1. 4H-SiC, substitutional boron impurity at the silicon site: DFT-HSE06 (remark: at or just beyond a band edge in HSE06) (0/+) level relative to the valence band maximum -0.08 eV, (0/+) level's depth below the conduction band minimum 3.22 eV
2. Cu₂ZrTe₃ (C2/m), substitutional antimony impurity at the tellurium site, site 4i at 0.25 0 0.22: DFT-HSE06 (−/0) level relative to the valence band maximum 0.02 eV, (−/0) level's depth below the conduction band minimum 0.28 eV